Fe₂Ni₁₀AsP [I4/mmm, No. 139] by GGA-PBEsol -> formation energy -0.20 eV per atom
In₇GaS₈ [Pm, No. 6] by PBEsol+D3 (remark: doubtful: it relaxed to a cell whose proportions differ from the given one's by over 8%) -> calculated widest gap near the Fermi level 0.606 eV, calculated gap between filled and empty levels 0.606 eV
(010) LaVOSe₂ surface [C2/m, No. 12], 3.9 Å thick layer by GGA-PBEsol -> density of states within about 0.2 eV of the Fermi level 0.318 states/eV per atom, spin polarisation near the Fermi level 99.97 %, largest spin moment on one atom 1.783 μB
NbSe2Cl2 [P-1], sheet, 1 layer by r2SCAN+D3(BJ) -> ionization energy 5.52 eV
BaAg₂SnTe₃Se [P1, No. 1] by MACE-MPA-0 (machine-learned potential) -> bulk modulus 20 GPa
Ca₂CdAg [P4/mmm, No. 123] by r²SCAN -> density of states within about 0.4 eV of the Fermi level 0.678 states/eV per atom, energy of mixing from CaAg and CaCd in the Pm-3m structure 18.63 meV/atom
MnNi₂Al₃, (110)-cut slab, approximately 8 Å thick by LDA -> work function 4.88 eV
(110) MgMo₄Ir₅ surface [P4/mmm, No. 123], 7.8 Å thick layer by GGA-PBEsol -> surface energy 3.22 J/m²
Cs2RhF4Cl2 [I4/mmm], neutral Cs vacancy, 36-atom cell by HSE -> calculated gap between filled and empty levels 0.000 eV, net spin moment of the cell 5 μB, largest spin moment on one atom 0.777 μB
BaMg6Ag3Au [P-6m2] by LDA -> density of states within about 0.4 eV of the Fermi level 0.524 states/eV per atom
Ta₅Fe [P4/mmm, No. 123] by HISS -> magnetic moment 0.09 μB per atom
(010) Ti₂TaAl₃ surface [Cmmm, No. 65], 17.8 Å thick layer by optB88-vdW -> work function 4.17 eV